DFT results

Within PBEsol+D3, a (112̄0)-oriented surface of LiNbO3-type ZnGeO₃ (space group R3c) (7.5 Å film) is found to have an EA of 5.7 eV.
Within r2SCAN, the (11-20) surface of Ga3P2As (space group P3m1) (3.9 Å film) is found to have an EA of 3.7 eV.
Within HSE06, a neutral missing Se atom (V_Se) in a sheet of gallium selenide GaSe (36-atom cell) (remark: doubtful) is found to have an EA of 4.5 eV.
In experiments on SiO2 (amorphous), the electron affinity is 0.9 eV (298 K). Within r²SCAN+D4, the (001) surface of stishovite (SiO2) (space group P42/mnm) (4.0 Å film) is found to have an EA of 4.8 eV.
Within PBE0@PBE, a (001)-oriented surface of t-LaNbO₄ (8.8 Å film) is found to have an EA of 1.8 eV.
The (11-20) surface of NaBiSSe (space group R3m) (8.2 Å film) was studied in PBE+D3(BJ), where its EA equals 3.1 eV.
Measurements on Ta2O5 (phase not stated) find an electron affinity of 3.3 eV. Within HSE06@PBE, the (010) surface of Ta2O5 (space group Cmmm) (19.7 Å film) is found to have an EA of 3.9 eV.
The (100) surface of AgP2 (space group P21/c) (11.3 Å film) was studied in PBEsol, where its EA equals 3.1 eV.
When GaN (P63mc) is measured, the electron affinity is 4 eV. The (110) surface of zinc-blende GaN (space group F-43m) (6.4 Å film) was studied in HSE06@PBE, where its EA equals 4.0 eV.
A (100)-oriented surface of ordered Ge₀.₅Si₀.₅O₂ (space group Cmmm) (9.2 Å film) was studied in PBE+D3, where its EA equals 5.7 eV.
The (11-20) surface of CdZnO2 (space group P3m1) (6.7 Å film) was studied in r2SCAN, where its EA equals 4.6 eV.
A (001)-oriented surface of sanmartinite (ZnWO₄) (10.0 Å film) was studied in PBEsol, where its EA equals 4.8 eV.
The (110) surface of ThSiO4 (space group I41/amd) (5.0 Å film) was studied in r2SCAN, where its EA equals 2.7 eV.
The (010) surface of gamma-TeO2 (space group P212121) (7.7 Å film) was studied in HSE06@PBE, where its EA equals 2.5 eV.
Within HSE06@PBE, a (112̄0)-oriented surface of ordered CdS₀.₅Se₀.₅ (space group P3m1) (6.3 Å film) is found to have an EA of 3.8 eV.
A (100)-oriented surface of lithium phosphide LiP₅ (space group Pna2₁) (15.8 Å film) was studied in HSE06 (remark: doubtful: the cells may differ in a second way, such as a distortion that only some of them made, so their differences needn't come from the stated change), where its EA equals 3.5 eV.
Within PBE, the (11-20) surface of YScAlN3 (space group P3m1) (4.8 Å film) is found to have an EA of 2.8 eV.
Within PBEsol, the (001) surface of ZnBi (space group Pbca) (4.1 Å film) is found to have an EA of 3.5 eV.
A film, in (110) orientation, of aluminum arsenide AlAs (about 12 Å thick) was studied in PBEsol, where its EA equals 4.2 eV.
A (11-20) film of AlBN2 (about 7 Å thick ({110} on the underlying cubic axes)) was studied in PBEsol, where its EA equals 2.9 eV.
A (112̄0)-oriented surface of ordered Sn₀.₂₅Si₀.₇₅ (space group R3m) (8.1 Å film, hydrogen-capped) was studied in HSE06@PBE, where its EA equals 3.3 eV.
Within PBE, a (112̄0)-oriented surface of lithium cadmium zinc phosphide Li₂CdZnP₂ (space group R3m) (6.3 Å film) is found to have an EA of 3.4 eV.
Within PBE, a (010)-oriented surface of Cd₂SiO₄ (space group Pbam) (14.6 Å film) is found to have an EA of 4.7 eV.
A (100)-oriented surface of sodium lanthanum cadmium phosphide NaLaCd₄P₄ (space group P2/m) (21.0 Å film) was studied in PBEsol, where its EA equals 3.5 eV.
As measured, ZrO2 (phase not stated) has an electron affinity of 2.4 eV. A (100)-oriented surface of t-ZrO₂ (3.6 Å film) was studied in PBE, where its EA equals 2.5 eV.
A neutral Mo-on-Te antisite (Mo_Te) in a sheet of molybdenum telluride MoTe₂ (36-atom cell) was studied in PBEsol (remark: doubtful), where its EA equals 4.1 eV.
When ZnS (zincblende, F-43m) is measured, the electron affinity is 3.9 eV. A (101̄0)-oriented surface of wurtzite ZnS (space group P6₃mc) (13.1 Å film) was studied in PBE, where its EA equals 3.6 eV.
The (010) surface of orthorhombic MgSiN2 (space group Pna21) (12.9 Å film) was studied in LDA, where its EA equals 2.9 eV.
A two-dimensional (2D) nanosheet of indium gallium telluride In₅GaTe₆ was studied in HSE06@PBE, where its EA equals 3.6 eV.
A two-dimensional (2D) nanosheet of BiSbSTe₂ (space group R3m) (3 layers) was studied in r²SCAN+D3(BJ) (remark: doubtful), where its EA equals 3.9 eV.
A (112̄0)-oriented surface of delafossite CuInO₂ (6.7 Å film) was studied in HSE06+D3(BJ), where its EA equals 4.0 eV.
Within PBE, a film, in (001) orientation, of GeO₂ (about 9 Å thick) is found to have an EA of 6.5 eV.